Calculations on orthorhombic LiIn(CN$_2$)$_2$ in No. 60 with r²SCAN yield a bandgap pressure coefficient α$_P$ of -5.2 meV/GPa, a calculated dE_g/d ln V of 0.32 eV, a calculated logarithmic volume derivative of the minimum direct bandgap of 0.41 eV and a bulk modulus B of 61.8 GPa.
With r²SCAN, we obtain for monoclinic TaMn$_2$Pt$_8$ in No. 12 a formation enthalpy of -0.58 eV/atom.